Computed values

Crystal; Case; Method; Remark; Uncorrected vacancy formation energy referenced to N2 at 0 K [eV]
(0001)-oriented wurtzite AlN between short-circuited (110)-oriented WSi2 electrodes; 8 cation planes thick, tetragonal WSi2 strained to fit the film, abrupt single-domain model, polarized from bottom to top, with one N vacancy in the outermost layer at the bottom interface, one per 75 Å², neutral cell; PBEsol with a finer k-mesh on r²SCAN+rVV10 geometries; "not checked against measurements; an electrode reconstructed"; 2.95
wurtzite Al0.67Sc0.33N(0001) capacitor with short-circuited Pt(111) electrodes; 8 cation planes thick, ordered alloy with zigzag chains of the rarer cation, fcc Pt strained to fit the film, abrupt single-domain model, polarized from bottom to top, with one N vacancy in the outermost layer at the bottom interface, one per 55 Å², neutral cell; PBEsol with a finer k-mesh on r²SCAN+rVV10 geometries; not checked against measurements; 1.06